DFT results

Compound; Symmetry; Case; Method; Remark; Result
F6GaNb; P312; +1.6% biaxial strain in the (0001) plane; DFT-PBEsol; -; "average high-frequency dielectric constant 2.485; long-wavelength index of refraction (isotropic average) 1.577; signed birefringence (nε − nω) 0.050"
CsBeBr3; Cmc21; -; DFT (LDA); doubtful: it relaxed to a cell whose proportions differ from the given one's by over 8%; formation energy from the elements -1.7 eV per atom
AlBa3N3; P6_3/m; -; HISS; -; calculated smallest direct gap 1.573 eV
Al3CuIrNi; P4mm; -; r2SCAN+rVV10; -; "density of electronic states g(E) within roughly 0.2 eV on either side of the Fermi level 0.206 states/eV per atom; unscreened plasma energy averaged over polarisation directions 4.543 eV; ωp (basal plane) 5.073 eV; c-axis Drude plasma frequency 3.234 eV; orientation-averaged ρλ product 18.25 10⁻¹⁶ Ω m²; product of resistivity and electron mean free path in the ab plane 14.86 10⁻¹⁶ Ω m²"
kappa-AlCCo3; -; -; MACE-MPA-0 (machine-learned potential); without LO-TO splitting; maximum zone-center phonon frequency (no LO-TO splitting) 561 1/cm
Al9Nb2Ta; Fmmm; -; DFT-PBEsol; doubtful; "electron-phonon interaction constant lambda 0.098; electronic MFP λe (T = 300 K) 36.86 nm"
CuO2SSi; Pmc2_1; at 4 GPa; rMS-RPBEl; -; "density of electronic states g(E) within roughly 0.2 eV on either side of the Fermi level 0.294 states/eV per atom; spin polarization around the Fermi energy -71.15 %"
L12 NbRh3; -; -3% biaxial strain in the (110) plane; DFT-HSE06; without LO-TO splitting; maximum zone-center phonon frequency (no LO-TO splitting) 280 1/cm
BiCsF6Rb2; R3; -; DFT-r2SCAN; -; low-frequency dielectric constant 6
As3Mg2SbZn4; Cm; -; DFT-r2SCAN; -; density of electronic states g(E) within roughly 0.4 eV on either side of the Fermi level 0.058 states/eV per atom
In5N4P; R3m; -; DFT-PBEsol; -; volume 17 Å³/atom
Cd4S2Se3Zn; R3m; -1% biaxial strain in the (0001) plane; DFT-PBEsol; -; "strain energy 1.455 meV per atom; mean in-plane stress σ∥ (positive = tensile) -0.918 GPa"
FeRe2Sn3; Cmmm; on the lattice of Mn2FeSn3; DFT-r2SCAN; -; "density of electronic states g(E) within roughly 0.2 eV on either side of the Fermi level 0.625 states/eV per atom; spin polarization around the Fermi energy 2.64 %; largest local spin magnetic moment μ_spin 2.704 Bohr magnetons"
B20 AlPt; P2_13; -; DFT-HSE06; -; volume 14 Å³/atom
Hf3Ru2Ga; P4/mmm; -; OFR2; -; volume 17 Å³/atom
GaO4Sb; P2_1/c; -; DFT-PBEsol; -; volume 11 Å³/atom